{"compound": "Cr5 Mg1 Se5 Te3", "space_group": "Cm", "method": "r2SCAN", "remark": "doubtful: the cell and its end members may not have kept one structure", "excess enthalpy over a mechanical mixture of F-43m MgCr₅Te₈ and F-43m MgCr₅Se₈ [meV per atom]": 9.382}